Calculated properties

the reaction Ru(Me-amd)2(CO)2(g) + 2 BH3(g) → Ru(s) + 2 BH2N(C(CH3)(NCH3))(CH3)(g) + 2 CO(g) + H2(g) (Me-amd: N,N'-dimethylacetamidinate) was studied in r2SCAN+rVV10//rev-vdW-DF2 (remark: this method missed its lab check, putting depositions too far uphill), where its electronic reaction energy equals -1.22 eV, its reaction free energy with each gas at 1 bar (200 °C) equals -2.58 eV, its reaction free energy with each gas at 1 bar (300 °C) equals -2.84 eV and its reaction free energy with each gas at 1 bar (400 °C) equals -3.10 eV.